Computed values

With HSE06, we obtain for a Si atom (bonded to 1 H at 1.46 Å, 2 O at 1.62 to 1.76 Å and 1 Si at 2.31 Å; bonded to the added H; 0.2 Å into the Si from the interface) at interstitial H (charge +1; 0.5 Å into the amorphous SiO2 from the interface) in a stack of SiO2 on Si(001) under 1.5% biaxial compression (remark: one small model of the interface; includes a wider rearrangement of the stack) a ground-state intrinsic atomic orbital (IAO) charge on the silicon atom of 1.08 e.